Simulation summary

DD-PBE0 on HSE06 geometries gives a complex of a P dopant on a Si site and a Ge dopant on a Si site in α-quartz SiO₂ (space group P3₂21, #154) (charge 0, spin 1/2, about C1 symmetry, nucleus: O with 1 P at 1.49 Å and 1 Ge at 2.12 Å, 2.12 Å from the atom with the most spin) (remark: this charge is never the stable one) an isotropic ¹⁷O hyperfine coupling a of -183 MHz, an axial ¹⁷O hyperfine coupling b (A∥ = a + 2b) of -21.0 MHz, a quadrupole coupling eQVzz/h of ¹⁷O of -5.26 MHz and a net spin on the atom (in its Voronoi cell) of 0.148 electrons.

DD-PBE0 on HSE06 geometries gives a complex of a H interstitial defect and a Si dopant on a Hf site in monoclinic HfO₂ (charge 0, spin 1/2, about C1 symmetry, nucleus: O with 3 Hf at 2.06 to 2.16 Å, 2.85 Å from the atom with the most spin) (remark: this charge is never the stable one) an isotropic ¹⁷O hyperfine coupling a of -20.0 MHz, an axial ¹⁷O hyperfine coupling b (A∥ = a + 2b) of -3.18 MHz, a quadrupole coupling eQVzz/h of ¹⁷O of -0.90 MHz and a net spin on the atom (in its Voronoi cell) of 0.025 electrons.

r²SCAN on HSE06 geometries predicts that a complex of the O self-interstitial and a H interstitial defect in HfZrO₄ (space group Pc, #7) (polar orthorhombic phase, Hf and Zr in alternate (001) planes, charge 0, spin 1/2, about C1 symmetry, nucleus: O with 2 O at 2.05 to 2.30 Å, 2 Hf at 2.08 to 2.13 Å and 1 Zr at 2.23 Å, part of the defect and with the most spin) (remark: this charge is never the stable one; in a test radical the isotropic part was over 25% off the all-electron value) has an isotropic ¹⁷O hyperfine coupling a of -83.5 MHz and an axial ¹⁷O hyperfine coupling b (A∥ = a + 2b) of -87.7 MHz.

DD-PBE0 on HSE06 geometries predicts that a complex of a Zn vacancy and a Sn dopant on an In site in InGaZnO₄ (space group P2/m, #10) (Ga and Zn ordered in rows, charge 0, spin 1/2, on the In site with 6 O at a mean 2.19 Å, about C1 symmetry, nucleus: O with 2 Ga at 1.87 to 2.17 Å and 2 Zn at 2.00 to 2.02 Å, 2.53 Å from the atom with the most spin) (remark: this charge is never the stable one) has an isotropic ¹⁷O hyperfine coupling a of -12.5 MHz, an axial ¹⁷O hyperfine coupling b (A∥ = a + 2b) of -13.9 MHz, a quadrupole coupling eQVzz/h of ¹⁷O of -2.80 MHz and a net spin on the atom (in its Voronoi cell) of 0.076 electrons.

PBEsol on HSE06 geometries gives O on N's site next to interstitial H in Si2N2O (space group Cmc21) (charge -1, spin 1/2, about C1 symmetry, nucleus: O with 2 Si at 1.63 Å, part of the defect, 3.88 Å from the atom with the most spin) (remark: this charge is never the stable one) an isotropic ¹⁷O hyperfine coupling a of -4.42 MHz, an axial ¹⁷O hyperfine coupling b (A∥ = a + 2b) of -0.38 MHz, a quadrupole coupling eQVzz/h of ¹⁷O of -4.97 MHz and a net spin on the atom (in its Voronoi cell) of 0.003 electrons.

HSE06 gives a Ga dopant on a Ti site in rutile TiO₂ (space group P4₂/mnm, #136) (charge 0, spin 1/2, about C1 symmetry, nucleus: O with 1 Ga at 2.04 Å and 2 Ti at 2.14 Å, with the most spin) an isotropic ¹⁷O hyperfine coupling a of -52.4 MHz, an axial ¹⁷O hyperfine coupling b (A∥ = a + 2b) of -131 MHz, a quadrupole coupling eQVzz/h of ¹⁷O of -14.1 MHz, a field-gradient asymmetry η of 0.13, a net spin on the atom (in its Voronoi cell) of 0.890 electrons and a net s spin on the atom (in its PAW sphere) of 0.013 electrons.

HSE06 gives a C dopant on an O site in B4 ZnO (charge -1, spin 1/2, about C1 symmetry, nucleus: O with 4 Zn at 1.95 to 2.03 Å, 3.24 Å from the atom with the most spin, mean of 2 alike) an isotropic ¹⁷O hyperfine coupling a of -12.1 MHz, an axial ¹⁷O hyperfine coupling b (A∥ = a + 2b) of -3.53 MHz, a quadrupole coupling eQVzz/h of ¹⁷O of 0.43 MHz, a field-gradient asymmetry η of 0.56, a net spin on the atom (in its Voronoi cell) of 0.020 electrons and a net s spin on the atom (in its PAW sphere) of 0.002 electrons.

DD-PBE0 on HSE06 geometries predicts that a complex of a F interstitial defect and a F interstitial defect in bixbyite In₂O₃ (space group Ia3̄, #206) (charge -1, spin 1/2, about C1 symmetry, nucleus: O with 3 In at 2.13 to 2.26 Å and 1 F at 2.31 Å, with the most spin) has an isotropic ¹⁷O hyperfine coupling a of -49.4 MHz, an axial ¹⁷O hyperfine coupling b (A∥ = a + 2b) of -130 MHz, a quadrupole coupling eQVzz/h of ¹⁷O of -13.5 MHz and a net spin on the atom (in its Voronoi cell) of 0.869 electrons.

PBEsol on HSE06 geometries predicts that an O vacancy in θ-Al₂O₃ (space group C2/m, #12) (charge +1, spin 1/2, on the O site with 3 Al at a mean 1.83 Å, about Cs symmetry, nucleus: O with 3 Al at 1.76 to 1.84 Å, 3.42 Å from the atom with the most spin, mean of 2 alike) (remark: this charge is never the stable one) has an isotropic ¹⁷O hyperfine coupling a of -15.6 MHz, an axial ¹⁷O hyperfine coupling b (A∥ = a + 2b) of -2.70 MHz, a quadrupole coupling eQVzz/h of ¹⁷O of 4.02 MHz and a net spin on the atom (in its Voronoi cell) of 0.026 electrons.

PBEsol on HSE06 geometries gives a complex of a H interstitial defect and a N dopant on an O site in m-ZrO₂ (charge +1, spin 1/2, on the O site with 3 Zr at a mean 2.09 Å, about C1 symmetry, nucleus: O with 3 Zr at 2.07 to 2.15 Å, 2.67 Å from the atom with the most spin) (remark: this charge is never the stable one) an isotropic ¹⁷O hyperfine coupling a of -2.37 MHz, an axial ¹⁷O hyperfine coupling b (A∥ = a + 2b) of -4.20 MHz, a quadrupole coupling eQVzz/h of ¹⁷O of 0.63 MHz and a net spin on the atom (in its Voronoi cell) of 0.025 electrons.

PBEsol on HSE06 geometries predicts that a Mg vacancy in MgO (space group Fm3̄m, #225) (charge 0, spin 1, about D4h symmetry, nucleus: O with 6 Mg at 2.08 to 2.15 Å, 2.94 Å from the atom with the most spin, mean of 8 alike) (remark: HSE06, which gave the structure, may spread the hole too far) has an isotropic ¹⁷O hyperfine coupling a of -0.56 MHz, an axial ¹⁷O hyperfine coupling b (A∥ = a + 2b) of -2.88 MHz, a quadrupole coupling eQVzz/h of ¹⁷O of -0.66 MHz and a net spin on the atom (in its Voronoi cell) of 0.036 electrons.

DD-PBE0 on HSE06 geometries predicts that N on O's site next to interstitial H in rutile SnO2 (space group P42/mnm) (charge +1, spin 1/2, about Cs symmetry, nucleus: O with 3 Sn at 2.06 to 2.07 Å, 2.93 Å from the atom with the most spin, mean of 2 alike) (remark: a lower, rearranged state exists) has an isotropic ¹⁷O hyperfine coupling a of -0.30 MHz, an axial ¹⁷O hyperfine coupling b (A∥ = a + 2b) of -1.62 MHz, a quadrupole coupling eQVzz/h of ¹⁷O of 6.41 MHz and a net spin on the atom (in its Voronoi cell) of 0.006 electrons.

r²SCAN on HSE06 geometries gives an O vacancy in zircon-type HfSiO₄ (charge +1, spin 1/2, about Cs symmetry, nucleus: O with 1 Si at 1.61 Å and 2 Hf at 2.13 to 2.29 Å, 1.61 Å from the atom with the most spin, mean of 2 alike) (remark: this charge is never the stable one; in a test radical the isotropic part was over 25% off the all-electron value) an isotropic ¹⁷O hyperfine coupling a of -32.2 MHz and an axial ¹⁷O hyperfine coupling b (A∥ = a + 2b) of -9.56 MHz.